DFT results

A pair made of Ti at the Hf position and the H interstitial in HfZrO4 (space group No. 7) (polar orthorhombic phase, Hf and Zr in alternate (001) planes, charge -3, spin 1, about C1 symmetry, nucleus: Zr with 7 O at 2.07 to 2.34 Å, 3.4 Å from the atom with the most spin) was studied in r2SCAN on HSE06 geometries (remark: hardly checked against measurements for such a metal; the isotropic part lacks core polarization; in a test radical the isotropic part was over 25% off the all-electron value), where its axial ⁹¹Zr hyperfine coupling b (A∥ = a + 2b) equals -0.39 MHz.
Within HSE06 hybrid DFT, a pair made of Bi on a lattice site and Se on a lattice site in c-Si (charge 0, spin 1/2, about C3v symmetry, nucleus: Si with 4 Si at 2.36 Å, 3.66 Å from the atom with the most spin, mean of 6 alike) (remark: probably depends on the cell's size; the isotropic part lacks core polarization) is found to have a principal ²⁹Si hyperfine value (smallest in size) of -13.6 MHz, a principal ²⁹Si hyperfine value (middle in size) of -14.6 MHz and a principal ²⁹Si hyperfine value (largest in size) of -16.1 MHz.
the reaction Ir(acac)3* → Ir(CH3C(O)CC(CH3)O)(acac)2* + H* on Ir(111) precovered with 3.7 CO per nm² (1.61 nm² cell, acac: acetylacetonate) was studied in rev-vdW-DF2 (remark: this method missed its lab check on clean surfaces' barriers; any barrier to entering the layer is left out), where its energy of the transition state relative to the gas-phase reactant equals -1.11 eV.
Ag on Zn's site next to Si on Zn's site in wurtzite ZnO (space group P63mc) (charge +2, spin 1/2, about C1 symmetry, nucleus: Zn with 4 O at 1.96 to 2.02 Å, 2.95 Å from the atom with the most spin) was studied in PBEsol on HSE06 geometries, where its quadrupole coupling eQVzz/h of ⁶⁷Zn equals 9.30 MHz and its net spin on the atom (in its Voronoi cell) equals 0.011 electrons.
Within r2SCAN meta-GGA, a pair made of As on a lattice site and Si on a lattice site in Ge-I (at the measured lattice, charge +1, C3v symmetry, local vibrational mode: the 2nd highest of 2, mainly a stretch of As-Si) is found to have an isotope shift of the harmonic wavenumber (³⁰Si in place of ²⁸Si at the defect's Si) of -9.2 cm-1.
A pair made of Y at the Al position and an O interstitial in sapphire (Al2O3) (charge -1, spin 1/2, about C1 symmetry, nucleus: O with 3 Al at 1.84 to 2.00 Å and 1 O at 1.86 Å, with the most spin) was studied in r2SCAN on HSE06 geometries (remark: this charge is never the stable one), where its quadrupole coupling eQVzz/h of ¹⁷O equals -5.89 MHz and its net spin on the atom (in its Voronoi cell) equals 0.500 electrons.
Within HSE06 hybrid DFT, an As vacancy near the Al2O3/cation-terminated In0.5Ga0.5As(001) interface (4.9 Å into the In0.5Ga0.5As from interface 1, the upper cation-terminated (001) face of In0.5Ga0.5As against Al2O3, at a site bonded to 2 Ga + 2 In) (remark: one site in one model; one charge is only metastable; includes a wider rearrangement of the stack; this method missed its lab check; includes rebonding) is found to have a vertical level above valence band of In0.5Ga0.5As (charge -2 to -1) of 0.71 eV, a relaxation energy after the vertical transition (charge -2 to -1) of 0.46 eV and a mass-weighted displacement ΔQ between the charge states (-1/-2) of 9.5 amu^½ Å.
a single Co adatom on Cu(100) with W in a quarter of its top layer was studied in RPBE (remark: not checked against measurements; the adatom is metastable, as it's lower once it enters or rearranges the surface; the adatom is partly embedded, or the surface buckles under it; the added element's arrangement is assumed), where its hopping diffusion barrier in the easiest direction equals 0.483 eV and its barrier for exchange with a surface atom equals 0.601 eV.
Within r2SCAN meta-GGA, a free-standing 1.19 nm thick (10-10) film of Re (space group No. 194) (10 atomic layers, both faces Re-terminated and cut 0.80 Å above the next layer, 300 K, current along [1-210], by projection on atomic spheres) is found to have a share of the ballistic conductance (layer 1 from the top) of 13.6 %, a share of the ballistic conductance (layer 2 from the top) of 9.9 %, a share of the ballistic conductance (layer 3 from the top) of 9.7 %, a share of the ballistic conductance (layer 4 from the top) of 8.9 % and a share of the ballistic conductance (layer 5 from the top) of 8.1 %.
Within r2SCAN meta-GGA, a Ga atom (bonded to 4 O; 3.45 Å from the defect) at an O vacancy holding one H (charge -1; as H on metal; the missing O was bonded to 2 In and 2 Ga; nearest metals Ga at 2.3 Å, In at 2.3 Å, Ga at 2.5 Å, In at 2.7 Å and Ga at 2.8 Å) in indium gallium oxide (amorphous, 1 In per 1 Ga) (remark: such values missed their lab check; a learned potential made the glass; it may ionize in a larger cell; metals trap two of the electrons, and in HSE06 such forms are almost never as stable as charge +1) is found to have a quadrupole coupling C_Q of ⁷¹Ga of 19.5 MHz and a field-gradient asymmetry η of 0.64.
Within r2SCAN meta-GGA, Hf_i diffusion in zincblende InP (path: the lowest for long-range travel, charge +4) (remark: this method missed its lab check) is found to have a lowest principal value of the saddle's elastic dipole less the ground state's orientation average (positive if it expands the crystal) of -3.6 eV, a middle principal value of the saddle's elastic dipole less the ground state's orientation average (positive if it expands the crystal) of 3.3 eV and a highest principal value of the saddle's elastic dipole less the ground state's orientation average (positive if it expands the crystal) of 3.3 eV.
Within optB88-vdW on rev-vdW-DF2 geometries, an ordered monolayer of the alcohol C18H38O (R-OH → RO* + ½ H2, R = octadecyl) on clean Au(111) single-crystal surface (4.58 molecules per nm², 1 per cell) (remark: this kind of calculation missed its lab check; such changes were mostly too negative; noisy by about 0.05 eV; without the herringbone reconstruction) is found to have a change in work function on coating of -0.94 eV.
The etch step (*Si)CH3 + *Si-H → *Si-*Si + CH4(g) (CH4 leaving, with a neighbour's H; once the site has reacted with 2 H2) on (000-1)-oriented 4H-SiC in which every outermost carbon atom carries one hydrogen atom (0.98 nm² cell) was studied in r2SCAN+rVV10 (remark: not checked against measurements; may include the relief of strain in an etched pit; on the hexagonally stacked one of this polytype's two terraces; other bonds change too), where its reaction energy (to the adsorbed products, before desorption) equals -0.88 eV.
Within HSE06 hybrid DFT, Re on Y's site in YAl3N4 (space group Cm) (an ordered alloy) (remark: spin-orbit coupling matters here, and is left out; less sure for a partly filled d or f shell; a charge may not be stable; the carriers may be the host's own; the host's gap may be too narrow) is found to have a transition level above valence band (+4/+3) of 0.24 eV and a transition level below conduction band (+4/+3) of 3.49 eV.
Within DFT (PBEsol), the band of the C-H stretch of CH3 bonded to Si (mixed with the antisymmetric C-H stretch of CH3 bonded to N; one mode per cell) at the reacting site after the step SiMe3(NMe2) → SiMe3* + NMe2* on adsorbate-free β-Ga2O3(010) surface (1.4 nm² cell) (remark: the product may have lower forms) is found to have a mean length of the stretching bonds of 1.107 Å.
Within r2SCAN ΔSCF on r2SCAN+rVV10 geometries, a Cl atom (bonded to Nb, and to Ru of the surface; one of 4 alike) of intact adsorbed NbCl5 on RuAl(110) (clean surface) (coverage 1.00 per nm²) (remark: not checked against measurements; at best metastable, as a reacted form is lower) is found to have a core-level Cl 2p3/2 binding-energy shift (relative to Cl bonded to Nb in gaseous NbCl5, a mean over 5 such atoms, after adding the adsorbate-free surface's work function) of -2.55 eV, an initial-state part of the Cl 2p3/2 shift (relative to Cl bonded to Nb in gaseous NbCl5, a mean over 5 such atoms, after adding the adsorbate-free surface's work function) of -0.21 eV and a final-state (screening) part of the Cl 2p3/2 shift (relative to Cl bonded to Nb in gaseous NbCl5, a mean over 5 such atoms, after adding the adsorbate-free surface's work function) of -2.34 eV.
atomic H coadsorbed with a pre-existing CH3O adlayer (7.9 nm⁻²) on Si-terminated TaSi2(10-12) (1.53 nm² cell) was studied in optB88-vdW//rev-vdW-DF2 (remark: the same calculation in rev-vdW-DF2 missed its lab check on clean surfaces; the surface itself rearranges; the layer rearranges into a lower form than its reference; the layer has a lower arrangement that the search missed; the search may have missed a lower arrangement of the layer; may include a further rebuilding of the surface), where its formation energy (against H2(g)) equals -0.32 eV and its change in adsorption energy from the clean surface (positive if weaker) equals 0.01 eV.
CHNH2 adsorbed on Al-terminated Ni2Al3(10-11) was studied in rev-vdW-DF2 (remark: this method missed its lab check), where its formation energy (against CH4(g), NH3(g) and H2(g)) equals 0.50 eV.
Within rev-vdW-DF2, the band of the twist of SiH2 bonded to N and O (one mode per cell) at the reacting site after the step O-SiMe3* + SiH2(NEt2)2 → O-SiH2(NEt2)* + SiMe3(NEt2) (earlier: SiMe3(NMe2) binds at O-H and loses NMe2 as HNMe2) on α-cristobalite SiO2(101) surface with 4.9 single silanol groups per nm² (1.6 nm² cell) (remark: such values missed their lab check in r2SCAN+rVV10; the product may have lower forms) is found to have a harmonic wavenumber of 740 cm-1.
Within PBEsol on HSE06 geometries, Cl on O's site next to Ta on Zr's site in monoclinic ZrO2 (space group P21/c) (charge -1, spin 1/2, on the O site with 3 Zr at a mean 2.09 Å, about C1 symmetry, nucleus: Zr with 7 O at 2.07 to 2.30 Å, 3.39 Å from the atom with the most spin) (remark: hardly checked against measurements for such a metal; this charge is never the stable one; the isotropic part lacks core polarization) is found to have an axial ⁹¹Zr hyperfine coupling b (A∥ = a + 2b) of 0.67 MHz.
Within r2SCAN meta-GGA, Cu on Ti's site in anatase TiO2 (space group I41/amd) (net spin 4 μB at charge +1 and 3 μB at charge 0) (remark: the same atoms are lower as another defect; the host also self-traps holes; from an extrapolated curve; such barriers missed their lab check, and real ones can be far lower) is found to have a classical capture barrier from the configuration-coordinate curves (hole capture at charge 0) of 0.12 eV and a Marcus capture barrier (hole capture at charge 0) of 0.13 eV.
Within r2SCAN ΔSCF, an In atom (with a share of the trapped electrons; neighbours O at 2.14, 2.19, 2.30, 2.31 and 2.33 Å; nearest metal Ga at 2.73 Å; 1.95 Å from the defect) at an O vacancy holding one H (charge -1; as H on metal; the missing O was bonded to 2 In and 1 Ga; nearest metals Ga at 1.6 Å, In at 1.9 Å, In at 2.4 Å, In at 3.1 Å and Ga at 3.1 Å) in amorphous In-Ga oxide (In:Ga = 2:1) (remark: not checked against measurements; a learned potential made the glass; metals trap two of the electrons, and in HSE06 such forms are almost never as stable as charge +1; without the cell's charged background, about 0.2 eV higher per unit of positive charge) is found to have a core-level In 3d binding-energy shift (relative to its element's mean in the defect-free film) of -0.35 eV.
Within r2SCAN on r2SCAN+rVV10 geometries, 2H-MoSe2 (space group P63/mmc) with Fe replacing 4.17% of the Mo atoms (6.7×10²⁰ cm⁻³) (bulk layered crystal, periodic array of neutral dopants, at the undoped r2SCAN+rVV10 lattice, site symmetry mm2, no spin-orbit coupling) (remark: not checked against measurements; another form is close in energy, and other methods may prefer it) is found to have a theoretical mean energy of the lowest majority-spin impurity band in the gap (above the valence band edge) of 0.10 eV, a theoretical bottom of the lowest majority-spin impurity band in the gap (above the valence band edge) of 0.08 eV, a theoretical top of the lowest majority-spin impurity band in the gap (above the valence band edge) of 0.13 eV, a filling of the lowest majority-spin impurity band in the gap of 100 %, a share on Fe of the lowest majority-spin impurity band in the gap of 10 % and a share on Fe's neighbors of the lowest majority-spin impurity band in the gap of 12 %.
The reaction PH3(g) → PH2* + H* (dissociative adsorption; PH2 goes to the Ga atom and H to the P atom) at two bonded surface atoms (bare Ga and bare P) on clean (110) face of GaAs (1.35 nm² cell) was studied in r2SCAN+rVV10, where its zero-point correction to the activation barrier (from the adsorbed state) equals -0.11 eV, its zero-point correction to the transition-state energy (relative to the separated reactants) equals -0.03 eV, its zero-point correction to the adsorption energy before reaction equals 0.07 eV and its zero-point correction to the reaction energy (from the separated reactants to the product) equals 0.05 eV.
the transition state in the aqueous oxidation of the Ge-Ge bond of Ge(GeH3)(SiH3)(OH)-GeH3 (a cluster model of SiGe) by H2O2 (3 further explicit waters, etchant at 1 mol/L, one-step oxidation; at this point: 2 Ge-O bonds form, Ge-Ge breaks and O-O breaks) was studied in ωB97M-V/SMD//B3LYP-D4, where its Ge-Ge Wiberg bond order (bond to the leaving group) equals 0.75, its intrinsic atomic orbital charge on the central Ge equals 0.52 e, its intrinsic atomic orbital charge on the leaving Ge equals 0.27 e and its Ge-O Wiberg bond order (forming bond) equals 0.38.
Within HISS, an As vacancy near the interface of Al2O3 on As-terminated GaAs(001) (3.6 Å into the GaAs from interface 1, the upper As-terminated (001) face of GaAs against Al2O3, at a site bonded to 4 Ga) (remark: one site in one model; includes a wider rearrangement of the stack; the defect moves or rebonds away from this site; not converged with the cell's size; the same calculation in HSE06 missed its lab check) is found to have an effective correlation energy U (charge 0) of -0.25 eV.
Within LAK ΔSCF on r2SCAN geometries, an O atom (neighbours Ga at 1.84 Å (which has 4 O), Ga at 1.89 Å (4 O), Ga at 2.24 Å (5 O); 3.41 Å from the defect) at an O vacancy holding one H (charge +1; as H on metal; the missing O was bonded to 3 Ga; nearest metals Ga at 1.8 Å, Ga at 2.0 Å, Ga at 2.1 Å, Ga at 3.1 Å and Ga at 3.6 Å) in indium gallium oxide (amorphous, 1 In per 5 Ga) (remark: not checked against measurements; a learned potential made the glass; without the cell's charged background, about 0.2 eV higher per unit of positive charge) is found to have a core-level O 1s binding-energy shift (relative to its element's mean in the defect-free film) of 0.18 eV.
Within harmonic transition-state theory on rev-vdW-DF2, CH3CH2I(ads) → CH2CH2I(ads) + H(ads) on Ru(0001) at a CH2CHCH2 precoverage of 2.9 nm⁻² (1.02 nm² cell) (remark: this method missed its lab check on clean surfaces' barriers; an adsorbed state may be short-lived) is found to have a log10 of the backward rate constant in s⁻¹ (300 °C, per site at unit coverages) of 8.2.
Within r2SCAN meta-GGA, a Ga atom (bonded to 4 O at 1.86 to 1.90 Å) in amorphous In-Ga-Zn oxide (In:Ga:Zn = 5:1:3) (defect-free, quenched sample 6) (remark: such values missed their lab check; a learned potential made the glass) is found to have a quadrupole coupling C_Q of ⁷¹Ga of 18.6 MHz and a field-gradient asymmetry η of 0.45.
the aqueous-phase reaction Sc(OH)F(H2O)-NHSc(OH)2(H2O) + H2O2 breaking the Sc-N bond but not the O-O bond of H2O2 (cluster model of ScN) (3 further explicit waters, etchant at 1 mol/L, a path on which the metal first binds the new group) was studied in r2SCAN-D4/SMD//B3LYP-D4 (remark: this method missed its lab check; the change with temperature is unreliable; the metal has fewer neighbors than in many solids, so may react far more easily than its film; the metal may hold too few waters; ωB97M-V's barriers on metals are below measured ones; forms with a further bridge, which can be much lower, were left out), where its log10 of the Eyring rate per bond in s⁻¹ (80 °C, 1 mol/L of etchant) equals 6.0.
H diffusion along the Σ5 (210)[001] symmetric tilt grain boundary in bcc Mo was studied in r2SCAN meta-GGA (remark: this method missed its lab check), where its migration barrier of the interstitial H (along [001]) equals 0.29 eV and its migration barrier of the interstitial H (along [1-20]) equals 0.78 eV.
cyclo[CH(CH2CH3)CH2CH2CH2CH2](ads) on NiAl(100), Al-terminated was studied in rev-vdW-DF2, where its zero-point energy change on adsorption equals -0.04 eV, its net Bader charge on the adsorbate equals -0.15 e, its work function change on adsorption (one adsorbate per 1.0 nm²) equals -0.44 eV and its highest harmonic wavenumber of the adsorbate equals 3005 cm-1.